DFT results

compound; case; functional; remark; C 1s core ionization energy (relative to the vacuum level of the surface with no adsorbate, calibrated using one experimental peak) [eV]
α-cristobalite SiO2(101) with 2.4 OSiMe3 and 2.4 OH per nm²; "C atom (in C5H8O2; bonded to 2 C and O) of reacted acetylacetone (enol) (turned into C6H11O2 (with CH3 from the slab, on Si)), coverage 0.61 per nm²"; PBEsol ΔSCF on r²SCAN+rVV10 geometries; "its lab check passed, but had no case like this; one of several forms of this termination; other products may be lower"; 290.69